A freestanding sheet of Mo$_{2}$SSe$_{3}$ was studied in DFT (r2SCAN), where its m$_{e}$* equals 0.49 m₀.
SnTiHfSiO$_{8}$ in No. 119 (at 12 GPa) was studied in DFT (PBEsol), where its m$_{e}$* equals 1.97 m₀.
Al$_{2}$ScB$_{5}$P$_{8}$ in No. 8 was studied in DFT-LDA, where its m$_{e}$* equals 0.36 m₀.
ZrTiO4 in P-4m2 was studied in LAK (remark: doubtful), where its m$_{e}$* equals 1.19 m₀.
Within DFT-LDA, Al$_{5}$Ga$_{3}$As$_{8}$ in No. 156 (+2.4% biaxial strain in the (11-20) plane, other dimensions held) is found to have a m$_{e}$* of 0.06 m₀.
Within r2SCAN+D3(BJ), CaCO$_{3}$ in No. 62 (+1.6% biaxial strain in the (001) plane) is found to have a m$_{e}$* of 1.37 m₀.
Li$_{4}$Br$_{3}$Cl in No. 221 was studied in DFT (PBE), where its m$_{e}$* equals 0.38 m₀.
ScB$_{5}$N$_{6}$ in No. 155 (at 1 GPa) was studied in PBE+D3(BJ), where its m$_{e}$* equals 0.67 m₀.
Be$_{3}$Na$_{2}$S$_{4}$ in No. 187 (+2.4% biaxial strain in the (0001) plane, other dimensions held) was studied in DFT (PBEsol), where its m$_{e}$* equals 0.58 m₀.
Within vdW-DF-cx, ordered Ba0.5Ca0.5SnO3 in P4mm, tetragonal is found to have a m$_{e}$* of 0.16 m₀.
Ge$_{2}$N$_{2}$O in No. 9 (+1% uniaxial strain along [010], other dimensions held) was studied in optB86b-vdW, where its m$_{e}$* equals 0.31 m₀.
Within DFT-LDA, Ti$_{2}$SnSr$_{3}$O$_{9}$ in No. 164 is found to have a m$_{e}$* of 1.12 m₀.